{"compound": "amorphous HfO2 with 6.7 OH per nm²", "system": "trimethylgallium adsorbed on a full inhibitor layer of (dimethylamino)trimethylsilane (bound by SiMe3(NMe2) + H* → SiC3H9* + C2H7N; 2.5 per nm²), less one molecule per cell,, 1.19 nm² cell", "method": "ωB97M-V//r2SCAN+rVV10", "remark": "not checked against measurements; one patch of a glass that a learned potential made", "molecular adsorption energy (negative if bound) [eV]": -1.13}